Computed values

| Crystal | Symmetry | Theory | Result |
|---|---|---|---|
| Pb2PdF6 | Cmce | HSE06 | calculated least direct gap 3.57 eV; calculated band gap with spin-orbit coupling 3.44 eV; calculated least direct gap with spin-orbit coupling 3.44 eV |
| La3CoAlS7 | P63 | HSE06 | calculated least direct gap 2.61 eV |
| AgWSbO6 | P-31c | HSE06 | calculated least direct gap 2.11 eV; calculated band gap with spin-orbit coupling 1.83 eV; calculated least direct gap with spin-orbit coupling 2.06 eV |
| Cs2HgPtCl6 | I4/mmm | HSE06 | calculated least direct gap 2.48 eV; calculated band gap with spin-orbit coupling 2.25 eV; calculated least direct gap with spin-orbit coupling 2.30 eV |
| C12H12O2S | P1 | r2SCAN+rVV10 | calculated least direct gap 2.45 eV |
| Rb2Tl4O7 | P-31m | r2SCAN | calculated least direct gap 0.44 eV; calculated band gap with spin-orbit coupling 0.36 eV |
| K2PaF7 | C2/c | HSE06 | calculated least direct gap 6.36 eV; calculated band gap with spin-orbit coupling 6.00 eV; calculated least direct gap with spin-orbit coupling 6.00 eV |
| C20H24F6N6O2Si | P-1 | HSE06 | calculated least direct gap 3.72 eV; calculated band gap with spin-orbit coupling 3.65 eV |